First-principles data

HSE06 gives AgHg2AlS4 (silver mercury aluminum sulfide) [I-42m] a lattice constant a of 5.844 Å, a lattice constant c of 11.08 Å, a density of 5.832 g/cm³ and a mean distance to the nearest neighbour of 2.379 Å.